First-principles data

[MS0] C1 Hf4 N4 W1 [I4mm]: computed band gap = 0.00 eV
[GGA-PBEsol] Rb2AgF5 [P4/mmm], -1% uniaxial strain along [100]: cell volume per atom = 19.5 Å^3/atom
[SevenNet-l3i5 (machine-learned potential)] As1 O6 Sc1 Ti2 [R3]: elastic stiffness coefficient c44 = 35.03 GPa, ν_VRH = 0.327, speed of sound (longitudinal, polycrystalline) = 5.906 km/s, transverse acoustic velocity v_T in polycrystalline form = 2.993 km/s, θ_D from elastic constants = 432.9 K
[PET-OMat-S (machine-learned potential)] dilanthanum tritelluride (La2Te3) [Fddd]: VRH shear modulus G = 12.73 GPa, Young's modulus (Voigt–Reuss–Hill average) = 32.65 GPa, ν_VRH = 0.282, speed of sound (longitudinal, polycrystalline) = 2.832 km/s, transverse acoustic velocity v_T in polycrystalline form = 1.560 km/s, θ_D from elastic constants = 149.0 K [expt.: La2Te3 (Th3P4 type, I-43d): Debye temperature = 190 K (calorimetric, from heat capacity at 70 K)]
[PET-OMat-S (machine-learned potential)] CoTi2Si2 [C2/m] (remark: without LO-TO splitting): highest phonon wavenumber at q = 0 (without LO–TO splitting) = 456 cm⁻¹
[LAK] In2 Pd1 Rh1 [Fm-3m] (remark: doubtful: it includes the strain energy of another functional's geometry): ΔE_f = -0.45 eV atom⁻¹
[PET-OMat-S (machine-learned potential)] Ga4 Pd3 Pt1 Sr2 [P-4m2]: lowest Γ-point phonon frequency excluding acoustic modes (imaginary reported as negative) = 47.43 cm⁻¹
[LDA] Au1 Cu1 Hf1 In1 [F-43m] (remark: doubtful): average electron speed at the Fermi level = 7.082 10⁵ m/s